First-principles data

When the gas-phase reaction Al(CH3CH(CH2)CH3)2(Me-amd) → Al(CH3NC(CH2)NCH3)(CH3CH(CH2)CH3) + CH3CH(CH3)CH3 (Me-amd: N,N'-dimethylacetamidinate) is calculated with transition-state theory on ωB97M-V//PBE0-D3(BJ) with Lindemann falloff (remark: this method missed its lab check on main-group rates), the log10 k (s⁻¹) at 300 °C in 100 Pa N₂ is -11.4.